compound & symmetry & case & theory & remark & IP (G0W0, most stable surface) [eV] & depth of the G0W0 conduction band minimum below the vacuum level at the most stable surface [eV] \\
\hline
Ba7Zr(BO3)6 & R-3 & (10-11) facet & band alignment in G0W0 (on r2SCAN's bands) & from the mean of two faces 1.6 eV apart; about 1.2 eV less on a face of like energy & 6.66 & -0.27 \\
magnesium carbonate (MgCO3) & R32 & (10-11) facet & band alignment in G0W0 (on r2SCAN's bands) & from the mean of two faces 0.4 eV apart & 9.69 & 0.59 \\